| formula | system | theory | Pt-Cl bond length (bond that breaks during the reaction) [Å] | Mayer bond index of the Pt-Cl bond that the reaction cleaves | B-H bond length (bond that breaks during the reaction) [Å] | Mayer bond index of the B-H bond that the reaction cleaves | platinum–hydrogen distance for the bond that the reaction forms [Å] | bond order (Mayer) of the Pt–H bond formed on going from reactants to products |
|---|---|---|---|---|---|---|---|---|
| precursor complex in the gas-phase ligand metathesis of PtHCl(CO)<sub>2</sub> with BH<sub>3</sub> giving PtH<sub>2</sub>(CO)<sub>2</sub> and BH<sub>2</sub>Cl | S = 0 | ωB97X-D3(BJ) | 2.38 | 0.51 | 1.21 | 0.96 | 3.48 | 0.00 |